Q: What does PBEsol give for tetragonal CuPdSrAsSb [P4/nmm]?
A: The lowest zone-center optical phonon frequency (negative if imaginary) is 36.04 cm⁻¹.

Task: estimate the PET-OMat-S (machine-learned potential) result for orthorhombic AlIn₅ [Cmmm] (remark: doubtful: it relaxed to a cell whose proportions differ from the given one's by over 8%).
Answer: lowest zone-center optical phonon frequency (negative if imaginary) 26.40 cm⁻¹

Q: What does PBEsol give for tetragonal NiPtFe₂ [I4̄m2]?
A: The lowest zone-center optical phonon frequency (negative if imaginary) is 164.2 cm⁻¹.

Q: What does PBEsol give for tetragonal GaPtZr₄ [P4/mcc]?
A: The lowest zone-center optical phonon frequency (negative if imaginary) is 73.05 cm⁻¹.